DFT results

* Sr2PdGa3 (P-6m2): r2SCAN density of states N(E) averaged over approximately E_F ± 0.2 eV 0.615 states/eV per atom
* HfTi7N4 (Imm2), (010) face, 6.9 Å thin film: HSE06 density of states N(E) averaged over approximately E_F ± 0.2 eV 0.418 states/eV per atom
* Ti2Nb3Ru5, (100) film, ~13 Å slab cut parallel to the {211} planes of the cubic parent structure: HISS density of states N(E) averaged over approximately E_F ± 0.2 eV 0.508 states/eV per atom
* NdPtIn (P-62m): PBEsol (remark: doubtful) density of states N(E) averaged over approximately E_F ± 0.2 eV 2.232 states/eV per atom
* LuCo2Ge2 (I4/mmm), (100) face, 5.8 Å thin film: r2SCAN+rVV10 density of states N(E) averaged over approximately E_F ± 0.2 eV 0.748 states/eV per atom
* YSc4Pd5 (P4/mmm), (110) face, 9.4 Å thin film: HSE06 (remark: doubtful) density of states N(E) averaged over approximately E_F ± 0.2 eV 0.535 states/eV per atom
* Rh8Sn (I4/mmm), (100) face, 8.1 Å thin film: LDA (VWN) density of states N(E) averaged over approximately E_F ± 0.2 eV 1.792 states/eV per atom
* Rh2In3 (P-3m1), (0001) face, 21.9 Å thin film: TASK density of states N(E) averaged over approximately E_F ± 0.2 eV 0.465 states/eV per atom
* TaNb11 (Immm), (001) surface, 9.8 Å film: vdW-DF2 density of states N(E) averaged over approximately E_F ± 0.2 eV 1.052 states/eV per atom
* Ti5MoCu2 (I4/mmm): r2SCAN+SOC density of states N(E) averaged over approximately E_F ± 0.2 eV 1.258 states/eV per atom
* Sc3NiAl3Si2, (10-10) film, film thickness ~11 Å, plane indexed on the ordered lattice, Y replacing the outermost Sc atoms: WC density of states N(E) averaged over approximately E_F ± 0.2 eV 0.318 states/eV per atom
* Hf3Ir2RhAl3 (P-62m), (10-10) face, 12.4 Å thin film: r2SCAN+rVV10 density of states N(E) averaged over approximately E_F ± 0.2 eV 0.592 states/eV per atom
* TiNiZnIn (F-43m), (110) face, 4.4 Å thin film: WC density of states N(E) averaged over approximately E_F ± 0.2 eV 0.998 states/eV per atom
* Ag4CuIn (P3m1), (11-20) face, 8.8 Å thin film: r2SCAN+D4 (remark: doubtful) density of states N(E) averaged over approximately E_F ± 0.2 eV 0.393 states/eV per atom
* TaNiAl2 (P4/mmm), (110) face, 6.0 Å thin film: PBEsol density of states N(E) averaged over approximately E_F ± 0.2 eV 0.653 states/eV per atom
* Ti2TaNbN4 (I4/mmm), (100) face, 10.8 Å thin film: r2SCAN+SOC density of states N(E) averaged over approximately E_F ± 0.2 eV 0.424 states/eV per atom
* Mg4IrPdIn2 (P-6m2): HSE12 density of states N(E) averaged over approximately E_F ± 0.2 eV 0.400 states/eV per atom
* SrMg2Zn2In2 (R-3m), (11-20) face, 11.5 Å thin film: GAM (remark: doubtful) density of states N(E) averaged over approximately E_F ± 0.2 eV 0.439 states/eV per atom
* Ti4N3 (I4/mmm): LDA (VWN) density of states N(E) averaged over approximately E_F ± 0.2 eV 0.555 states/eV per atom
* WCrB2 (I41md): r2SCAN density of states N(E) averaged over approximately E_F ± 0.2 eV 0.413 states/eV per atom
* Pd4Au3Sn (I4/mmm), (100) face, 4.2 Å thin film: rev-vdW-DF2 (remark: doubtful) density of states N(E) averaged over approximately E_F ± 0.2 eV 0.587 states/eV per atom
* La3Ir, (100) film, approximately 11 Å thick: r2SCAN density of states N(E) averaged over approximately E_F ± 0.2 eV 1.286 states/eV per atom
* CoPt2 (I4/mmm), (110) face, 5.7 Å thin film: r2SCAN density of states N(E) averaged over approximately E_F ± 0.2 eV 0.948 states/eV per atom, degree of spin polarisation around E_F -36.42 %, largest local magnetic moment (spin contribution) 2.349 μB
* Ta2Ru5As (Pbam), (100) face, 13.5 Å thin film: PBEsol density of states N(E) averaged over approximately E_F ± 0.2 eV 0.632 states/eV per atom